Simulation summary

compound & space group & case & functional & remark & result \\
\hline
amorphous InGaZnO4 of low density (4.75 g/cm³) & - & O atom (neighbours Zn at 1.94 Å (which has 4 O), In at 2.05 Å (4 O), In at 2.14 Å (5 O); 2.69 Å from the defect) at an O vacancy holding one H (charge +1; as H on metal; the missing O was bonded to 3 In; nearest metals In at 2.0 Å, In at 2.2 Å, In at 2.3 Å, Ga at 3.2 Å and Zn at 3.6 Å) & HSE06 on r2SCAN geometries & such values missed their lab check; a learned potential made the glass & ¹⁷O QCC (C_Q) 5.98 MHz; asymmetry η$_{Q}$ of the quadrupole coupling tensor 0.41 \\
amorphous GeO$_{2}$ (a-GeO$_{2}$) & - & - & r2SCAN+rVV10 & a learned potential made the glass & computed E$_{LUMO}$ − E$_{HOMO}$, including tail states 4.04 eV \\
HF + Ga(OH)$_{2}$(OGaF(OH)(H$_{2}$O))(H$_{2}$O) = GaF$_{2}$(OH)(H$_{2}$O) + Ga(OH)$_{3}$(H$_{2}$O) (aqueous, left to right) & - & undissociated molecules at 1 mol/L in pure water, no explicit solvent & r2SCAN-D4/SMD//B3LYP-D4 & checked against only a few measurements; the continuum hydrates HF too weakly & ΔG of reaction (25 °C) 3.1 kJ mol⁻¹ \\
Mo & Im-3m & Ga migration by the vacancy mechanism, path: the lowest for long-range travel, on Mo's site, paired with a vacancy of Mo & r2SCAN & the same calculation in PBEsol missed its lab check & migration volume ΔV$_{m}$ = ∂E$_{m}$/∂P -0.1 Å^3; dE_m/dε for in-plane biaxial strain, (110) plane (ε > 0 in tension, min. over orientations) -52 meV/%; highest slope of migration energy vs. tensile biaxial strain in the (110) plane among hop orientations 47 meV/%; (∂E$_{m}$/∂ε)_min over orientations, uniaxial stress along [100], tension positive -22 meV/%; highest change in migration barrier per unit tensile strain over all orientations, uniaxial stress along [100] 12 meV/% \\
clean CoSi$_{2}$(111) with the surface stacking sequence Si/Co/Si & - & surface Si atom (bonded to 4 Co and 2 Si, and to Hf of the adsorbate; 1.5 Å below the adsorbate-free surface's top heavy atom) beside reacted HfCl4 (split into Cl3Hf (on Co and Si) and Cl (on Co and Si)), coverage 0.91 per nm² & r2SCAN ΔSCF on r2SCAN+rVV10 geometries & its lab check passed, but had no case like this; other products may be lower & binding energy E$_{b}$ of the silicon 2p3/2 level with respect to the Fermi energy after calibration to one experimental line 99.33 eV; XPS chemical shift of Si 2p3/2 from the substrate component -0.06 eV; Si 2p3/2 CLS in the initial-state approximation, relative to the substrate peak 0.01 eV; final-state term of ΔE$_{B}$(Si 2p3/2) relative to the substrate peak -0.07 eV \\
interstitial O in amorphous In-Ga-Zn-O with an In:Ga:Zn atomic ratio of 10:1:1 & - & at a site where it rests at charge 0 as a peroxide ion, with O bonded to In at 2.13 Å, In at 2.20 Å, and O bonded to In at 2.14 Å, In at 2.29 Å, In at 2.47 Å, Fermi level at the conduction band minimum, against ½O2 & HISS & a learned potential made the glass; not checked against measurements, and a related check on crystals missed; one site in one model & defect formation energy E^f[X^q] for q = 0 0.95 eV; defect formation energy E^f[X^q] for q = -2 -1.35 eV \\
oxygen vacancy (V_O) in the vicinity of the Al$_{2}$O$_{3}$/GaN(0001) interface & - & 1.7 Å into the amorphous Al2O3 from interface 2, the N face, (000-1), of GaN against Al2O3, at a site bonded to 3 Al & TASK & one site in one model; the defect moves or rebonds away from this site; a lower structure may be missing; the same calculation in HSE06 missed its lab check & E$_{t}$ − E$_{v}$ (+2/0), GaN 1.81 eV \\
ordered Hf$_{0.5}$Zr$_{0.5}$O$_{2}$ & Pc & $\mathrm{v_{O}}$, polar orthorhombic phase, Hf and Zr in alternate (001) planes, charge 0, on the O site with 2 Hf at 2.12 to 2.24 Å and 2 Zr at 2.15 to 2.26 Å, atom: Zr with 6 O at 2.05 to 2.24 Å, 2.1 Å from the defect & HSE06 ΔSCF on r2SCAN geometries & such values missed their lab check, which had only other elements & Zr 3d XPS chemical shift relative to the defect-free host -1.25 eV \\